Simulation summary

With r2SCAN, we obtain for trigonal FrYSe$_2$O$_8$ (P$\bar{3}$, No. 147) a nearest neighbours (Se–O) of 1.62 Å, a nearest neighbours (Y–O) of 2.24 Å and a nearest neighbours (Fr–O) of 3.32 Å.